Simulation summary

Formula  Symmetry  Case  Method  Result
hexagonal-diamond Ge  -  +2% uniaxial deformation along [1-100], cell otherwise fixed  vdW-DF3-opt2  strain energy per atom 3.315 meV per atom; uniaxial stress (tension positive) 2.388 GPa
RuRh3  Pm-3m  -  DFT-PBEsol  B_0 310 GPa